Simulation summary

Mg-doped rutile TiO2 with 1 Mg replacing Ti and 1 O vacancy per 8 formula units (lowest-energy configuration found, (001) film under -2% biaxial strain, space group Cm) was studied in DFT-PBEsol (remark: not checked against measurements), where its lowest non-acoustic phonon frequency at the gamma point (23-atom cell, LO-TO splitting omitted) equals 29 cm^-1 and its Gamma-point frequency of the top optical branch (23-atom cell, nonanalytic term omitted) equals 856 cm^-1.

The reaction SiH2* → SiH* + H* (decomposition of an adsorbed fragment; the group's H moves to a surface Ge atom that is two bonds from its site) bridging the two atoms of one dimer (Ge and Ge) on otherwise clean Ge (001)-2×1 surface with −3.0% in-plane lattice strain (2.41 nm² supercell) was studied in RPBE//r2SCAN+rVV10 (remark: not checked against measurements; the surface rearranged as it relaxed), where its net energy change on reaction, ΔE equals 0.56 eV.